DFT results

Q: What does PBEsol give for WHf2B2 in P4/mbm?
A: The K0 is 229 GPa.

Q: What does PET-MAD-S 1.6+D3(BJ) (machine-learned potential) give for Zn5HgTe6 in P3m1?
A: The K0 is 48 GPa.

Q: What does MACE-MPA-0+D3(BJ) (machine-learned potential) give for CaAl2S4 in I422?
A: The K0 is 47 GPa.

Q: What does PBEsol give for Al3P2N in P-4m2?
A: The K0 is 113 GPa.

Q: What does PBEsol give for Ga2MgGe in P4/mmm?
A: The K0 is 60 GPa.

Task: estimate the PET-OMat-S (machine-learned potential) result for Mg4SSe2Te in R3m.
Answer: K0 43 GPa

Q: What does PET-OMat-S (machine-learned potential) give for Ga2In2Sc4SrBa in Amm2?
A: The K0 is 42 GPa.

Q: What does MACE-MPA-0 (machine-learned potential) give for WMoCoAl in F-43m?
A: The K0 is 247 GPa.